H at the Σ3 (112)[1-10] symmetric tilt grain boundary (coherent twin) in bcc Mo, interstitial, 2.74 solute atoms per nm² | DFT-r2SCAN | d_min(H-Mo): 1.96 Å | H solute Bader net charge: -0.49 e | increase in normal expansion over the pure, solute-free grain boundary: 0.04 Å